Calculations on InNaS2 [R-3m, rhombohedral] with optB88-vdW (remark: doubtful) yield an average electron effective mass of 0.41 mₑ.